DFT results

When TiN [F-43m] is calculated with HSE, the density of states within about 0.4 eV of the Fermi energy is 0.287 states/eV per atom.